Simulation summary

Crystal, Space group, System, Theory, Remark, Result
Nb₃Se₄, P6₃/m, structure optimized with r2SCAN, HSE06, -, mean Fermi velocity vF 3.78 ×10⁵ m/s
isolated Cr atom on substrate-free 1H-WS₂ single layer with a same-side S vacancy pair on nearest-neighbour sites of the upper face, -, -, RPBE on r2SCAN+rVV10 geometries, not checked against measurements; assumes that the spin changes freely, "through-sheet diffusion barrier from above, starting at the landing site 3.36 eV; crossing barrier from the lower face to the upper face, with the landed adatom as initial state 2.10 eV"